With r²SCAN, we obtain for Y8C2BiSb3 (space group Amm2) a cell volume per atom of 26.0 Å³ per atom. Calculations on tetragonal IrMn (space group #123) ((001)-plane biaxial strain: +0.5%) with HSE06 yield a DOS within ~0.4 eV of EF of 0.792 states/eV per atom and a maximum atom-resolved spin moment of 3.890 μB. With PBEsol, we obtain for rhombohedral NaAg₂GaCl₆ (space group #146) (remark: without LO-TO splitting) an ω_max(Γ) of 286 cm⁻¹. With SCAN0, we obtain for cubic NaBaHgBi (space group #216) a calculated minimum vertical band gap of 1.764 eV. With r²SCAN, we obtain for BeSe2 (space group C2/m) (at 2 GPa) (remark: doubtful) a cell volume per atom of 18.5 Å³ per atom. With MS1, we obtain for RuGa2 (space group Fddd) (+1% biaxial strain in the (001) plane, other dimensions held) a calculated band gap Eg of 0.24 eV. In the lab, unstrained RuGa2 (Fddd) shows an optical gap of 0.85 eV (298 K). Calculations on rhombohedral CdS (space group #160) with PBEsol yield a CBM effective mass of 0.12 m0. As measured, CdS (wurtzite, P63mc) has an electron mass of 0.205 m_e (single crystal, exciton magneto-absorption). With PET-OMat-S (machine-learned potential), we obtain for tetragonal Sc₄Ti₂N (space group #139) a lowest zone-centre optic mode frequency (negative when imaginary) of 79.41 cm⁻¹. With EAM (force field), we obtain for Fe3Co3Pd4 (space group P3m1) (remark: without LO-TO splitting) an ω_max(Γ) of 300 cm⁻¹. Calculations on rhombohedral CuIn₂Bi (space group #160) with PBEsol yield a DOS within ~0.2 eV of EF of 0.438 states/eV per atom and an average electron speed at the Fermi level of 9.190 10⁵ m/s. Calculations on tetragonal CaAg₆Sn₂ (space group #123) with WC yield a cell volume per atom of 21.1 Å³ per atom. Calculations on tetragonal TaRuW₂Mo₂ (space group #139) with PET-OMat-S (machine-learned potential) yield a cell volume per atom of 16.0 Å³ per atom. With r²SCAN, we obtain for orthorhombic ordered InTe₀.₅S₀.₅ (space group #46) ((001)-plane biaxial strain: +2.4%) a cell parameter a of 7.015 Å, a b-axis lattice constant of 8.580 Å, a c-axis length of 8.180 Å, a mass per unit volume of 5.252 g/cm3, an average distance from each atom to its closest neighbor of 2.808 Å and a shortest In nearest-neighbour distance of 2.514 Å. With r²SCAN, we obtain for W2CoIr (space group Pmma) (-1.5% biaxial strain in the (010) plane) a first-shell Co bond distance (max.) of 2.728 Å and an out-of-plane strain ε⊥ for the (010) orientation of 1.080 %. Calculations on orthorhombic Ta₂Zn (space group #69) with r²SCAN (remark: doubtful: two programs disagree under PBEsol) yield a c-axis length of 13.14 Å. Calculations on Zr2NiGa3 (space group R-3m) with mBEEF (remark: doubtful: it includes the strain energy of another functional's geometry) yield a heat of formation of -0.66 eV/atom. Calculations on NbW2CoAl2 (space group Pmma) with AM05 yield a cell volume per atom of 14.5 Å³ per atom. With r²SCAN, we obtain for orthorhombic La₄PtSeS₂ (space group #74) (62% unlike-species pairs, Imma ordering) a calculated band gap Eg of 0.00 eV. Calculations on monoclinic HfTaNb₄B₈ (space group #12) ((001)-plane biaxial strain: +1.5%) with r²SCAN yield a DOS within ~0.4 eV of EF of 0.246 states/eV per atom, an E(ε) − E(0) of 9.586 meV/atom and an average in-plane stress (tensile positive) of 9.493 GPa. With PBEsol+DMFT, we obtain for rhombohedral Zr₂IrCo (space group #166) a largest persistent d-electron local moment in the paramagnet of 0.844 μB, a max. instantaneous d moment of 1.566 μB and a quasiparticle mass enhancement of 1.915. With LDA, we obtain for cubic RhPtNiGa (space group #216) ((110) plane strained biaxially by +2.25%, remaining dimensions unchanged) a DOS within ~0.2 eV of EF of 1.238 states/eV per atom, an average electron speed at the Fermi level of 1.816 10⁵ m/s, a spin polarisation in the vicinity of the Fermi level of -54.50 %, a maximum atom-resolved spin moment of 0.520 μB, a MCA energy (positive for easy-axis anisotropy) of 0.005 meV/atom and a magneto-crystalline anisotropy energy (MAE) per volume (positive values favour an easy axis) of 0.062 MJ/m³. Calculations on hexagonal Zr₅Ta (space group #189) with r2SCAN+rVV10 yield a DOS within ~0.2 eV of EF of 1.223 states/eV per atom. With r2SCAN+SOC, we obtain for cubic TlYbBr₃ (space group #221) a heat of formation of -1.89 eV/atom. Calculations on rhombohedral Zr₂Se₃ (space group #148) with PET-MAD-S 1.6 (machine-learned potential) yield an incompressibility of 65 GPa.